Computed values

When chromatite (calcium chromate(VI)) (at 2.5 GPa) is calculated with PET-OMAD-S (machine-learned potential), the shear modulus (VRH average) is 31.46 GPa, the modulus of elasticity (Hill average) is 84.46 GPa, the single-crystal elastic constant C11 is 166.8 GPa, the single-crystal elastic constant C12 is 32.32 GPa, the single-crystal elastic constant C13 is 53.38 GPa and the single-crystal elastic constant C33 is 200.2 GPa.